Simulation summary

## Al2Nb3 (P4/mbm), at 5 GPa
WC results
electronic density of states near the Fermi level (within about 0.2 eV): 0.398 states/eV per atom

## Ni2ZnSn4 (R-3m)
OFR2 results
electronic density of states near the Fermi level (within about 0.2 eV): 0.387 states/eV per atom

## SnTaMoS6 (P3m1), at 4.5 GPa
r2SCAN+rVV10 results
electronic density of states near the Fermi level (within about 0.2 eV): 0.310 states/eV per atom

## Hf6WSi (Pm-3)
LDA results
electronic density of states near the Fermi level (within about 0.2 eV): 1.381 states/eV per atom

## IrSi2Ti2 (P4/mbm)
HSE12+SOC results
electronic density of states near the Fermi level (within about 0.2 eV): 0.269 states/eV per atom

## Fe3W (P4/mmm)
PBEsol+SOC results
electronic density of states near the Fermi level (within about 0.2 eV): 0.732 states/eV per atom
largest on-site spin moment: 2.553 μB
maximum on-site orbital magnetic moment (absolute value): 0.074 μB

## Fe2Hf (Fd-3m), spins parallel
LDA results
electronic density of states near the Fermi level (within about 0.2 eV): 1.188 states/eV per atom
near-E_F spin polarization: -10.12 %
largest on-site spin moment: 1.450 μB

## InAl3PBi3 (Pmm2), on the lattice of InGa3PBi3
SCAN+rVV10 results
electronic density of states near the Fermi level (within about 0.2 eV): 0.036 states/eV per atom